{"compound": "Cu2O(110) on SiC(110) [F-43m]", "method": "r²SCAN+rVV10", "ideal work of separation [J m⁻²]": 2.68, "shortest distance across the interface [Å]": 1.70, "interfacial dipole [eV]": -0.778}
{"compound": "Ca2NH (calcium nitride hydride)", "space_group": "Fd-3m", "method": "DFT (r2SCAN)", "total magnetic moment per atom [μB per atom]": 0.0}
{"compound": "CdBr2(0001) [4H polytype] deposited on PtS(100), coincidence cell 2", "method": "r²SCAN+rVV10 with HSE06 band edges", "hole barrier from CdBr2 into PtS [eV]": -3.53, "electron barrier from PtS into CdBr2 [eV]": -1.21}
{"compound": "Al(111) on Mg2PN3(100), coincidence cell 2", "method": "r²SCAN+rVV10", "remark": "this method failed a lab check: work of separation", "ideal work of separation [J m⁻²]": 1.35}
{"compound": "V(100)/AlN(10-10)", "method": "r²SCAN+rVV10 with HSE06 band edges", "remark": "this method failed a lab check: a barrier's change between two metals on one substrate", "n-type Schottky barrier [eV]": 1.73, "p-type Schottky barrier [eV]": 3.91}
{"compound": "Nb2AlC(10-10)/BaGeF6(11-20)", "method": "r²SCAN+rVV10 with HSE06 band edges", "remark": "this method failed a lab check: a barrier's change between two metals on one substrate", "n-type Schottky barrier [eV]": 1.19, "p-type Schottky barrier [eV]": 7.36}
{"compound": "CuCl(110) on Dy2O3(110)", "method": "r²SCAN+rVV10", "ideal work of separation [J m⁻²]": 1.18, "shortest distance across the interface [Å]": 1.85, "interfacial dipole [eV]": 2.69}
{"compound": "InAs(001) covered by PdSi", "method": "DFT (r2SCAN)", "interfacial energy per unit area (γ_int) [J m⁻²]": 0.637}